PBE predicts that ordered Ba0.5Sr0.5ZrO3 (P4/mmm) (at 8 GPa) has a relative volume change of -4.665 %.
HSE06 gives Hg3SeTe2 (P3m1) (uniaxial strain ε = -3.6% along [0001]) a calculated lowest direct bandgap of 0.156 eV.